{"compound": "Σ3 (111) twin boundary in molybdenum", "method": "r2SCAN (VASP, on a learned potential's structure, cutoff ev: 450, grain ang: 15, mesh ang: 45, relaxed ang: 10, semicore: True)", "grain boundary energy [J m-2]": 2.062}
{"compound": "Bi hopping along Si⁰-Si³⁺-O at a Si(001)/SiO2 interface, model A (entry 1: Si-Si 2.39 Å, Si-O-Si 118°) at -1.8% strain", "method": "HSE06 (VASP, on a learned potential's structure, mesh: 2, spin orbit: False)", "E_mig [eV]": 1.14}
{"compound": "Mo Σ11(113) GB with a loose-site vacancy and C segregated to interstitial site 1", "method": "LDA (Quantum ESPRESSO, on a learned potential's structure)", "segregation energy per defect [eV]": -1.27}
{"compound": "oxygen on a monolayer of Ir on Pd(111)", "method": "r2SCAN (VASP, free layers: 2, k points: 12, layers: 4, spin orbit: False)", "O adsorption energy at 1/4 ML coverage [eV]": -2.42, "vertical vibrational frequency of oxygen at a coverage of 1/4 monolayer [cm⁻¹]": 468}
{"compound": "C hopping along O-Si⁴⁺-O in amorphous SiO2, model A (around 79: Si-O-Si 137° and 138°)", "method": "HSE06 (VASP, on relaxed structures, arrangements: 3, force limit: 0.015)", "E_mig [eV]": 2.84}
{"compound": "oxygen on Cu(111) at +0.5% strain", "method": "r2SCAN (VASP, four layers)", "O adsorption energy at 1/4 ML coverage [eV]": -1.73, "oxygen adsorption energy for the coverage step from 1/4 to 1/2 ML [eV]": -0.38}
{"compound": "substitutional B on Si site 2, coordinated by 3 Ti and 3 Si, on the film side of the interface between Si and amorphous Ti₀.₅₀Si₀.₅₀ (wide sample 6)", "method": "HSE06+SOC", "impurity segregation energy from the bulk [eV]": -1.20, "change in electron barrier height (ΔΦ_B,n) [eV]": 0.004}
{"compound": "ruthenium (101̄4) grain boundary containing interstitial oxygen (site 1) and interstitial nitrogen (site 3)", "method": "r²SCAN", "excess volume [Å]": 0.558, "area-specific resistance [fΩ m²]": 0.792}
{"compound": "B-for-Si substitution at plane 2, site 1 (4-fold coordinated by Si) in a-Ni₀.₅₀Si₀.₅₀-on-Si contact sample 1", "method": "r²SCAN", "ΔV (doped − undoped) [Å³]": -9.27, "energy remaining after the dopant is removed [eV]": 0.0017, "absolute residual ΔV after dopant removal [Å³]": 0.14}
{"compound": "oxygen on the (0001) face of ruthenium after a 30-langmuir dose of O₂ at 200 K", "method": "kinetic Monte Carlo on BEEF-vdW (VASP)", "surface coverage of O atoms [ML]": 0.77}
{"compound": "Ru(101̄2) GB with O_Ru at the expanded site", "method": "LDA (CP2K, on a learned potential's structure)", "area-specific resistance [fΩ m²]": 0.621}
{"compound": "sulfur substituted for silicon at site 3 (next to 2 Ge and 2 Si) in atomic plane 4 of wide sample 3 of an amorphous Ti₀.₅₀(Si,Ge)0.50 contact on Si₀.₅Ge₀.₅", "method": "r²SCAN", "ΔV (doped − undoped) [Å³]": 2.56, "energy remaining after the dopant is removed [eV]": 0.0011, "absolute residual ΔV after dopant removal [Å³]": 0.27}